DFT results

With r2SCAN, we obtain for the (10-10) Ti5CuSb3 surface (P6_3/mcm) (outermost layer Sb, subsurface Ti) a surface formation energy of 1.24 J m-2.

Calculations on antisite aluminum on the copper sublattice (AlCu) in alpha-CuAlCl4 with r²SCAN with HSE06 band edges (remark: further charges may be stable) yield a number of unpaired electrons (q = +2) of 0.00, a number of unpaired electrons (q = +1) of 1 and a number of unpaired electrons (q = 0) of 0.00.

Calculations on a neutral S vacancy in CdInAsS (R3m) (S-rich) with r²SCAN+rVV10 yield a ΔEf of 3.11 eV.

With r²SCAN with HSE06 band edges, we obtain for a substitutional aluminum impurity at the carbon site (AlC) in α-Mg2C3 (2a site at x = 0, y = 0, z = 0, growth conditions giving the lowest defect formation energy) (remark: further charges may be stable) a defect formation enthalpy with the Fermi energy at midgap of 4.21 eV.

With r2SCAN, we obtain for the (001) surface of TiCo2B4 (Immm) (ending in Co over B) a direction-averaged surface stress (tensile positive) of 3.5 N/m.

Calculations on a germanium-site vacancy (VGe) in InGeSe (R-3m) with r²SCAN+rVV10 with HSE06 band edges yield an E_ZPL (hole capture, initial charge -2) of 0.47 eV, a structural relaxation energy after a defect of charge -2 captures a hole of 0.19 eV, a ⟨ħω⟩ (h⁺ capture, initial q = -2) of 22 meV, a HR factor S, lower limit (h⁺ capture, charge state -2) of 8.6, a classical barrier for nonradiative hole capture in charge state -2 of 0.10 eV and a vertical emission energy for radiative hole capture by the -2 state of 0.28 eV.

With r²SCAN with HSE06 band edges, we obtain for a substitutional sulfur impurity at the fluorine site (SF) in BaHfF6 (Cmme) (Wyckoff position 8m at (0, 0.07, 0.16), chemical-potential limit giving the lowest defect formation energy) (remark: further charges may be stable) a defect formation energy ΔHD,q (q = +3, EF = EV) of -8.47 eV, a defect formation energy ΔHD,q (q = +2, EF = EV) of -4.89 eV, a defect formation energy ΔHD,q (q = +1, EF = EV) of -1.46 eV, a defect formation energy ΔHD,q (q = 0, EF = EV) of 2.62 eV and a defect formation energy ΔHD,q (q = -1, EF = EV) of 7.24 eV.

With DD-RSH-CAM, we obtain for S vacancy in Ge4SeS3 (P-1) (site 2i at 0.3 0.81 0.85) (remark: further charges may be stable) a (0/2+) level relative to the valence band maximum of 0.56 eV, a (0/2+) level's depth below the conduction band minimum of 1.06 eV, a (2-/0) level relative to the valence band maximum of 0.87 eV and a (2-/0) level's depth below the conduction band minimum of 0.75 eV.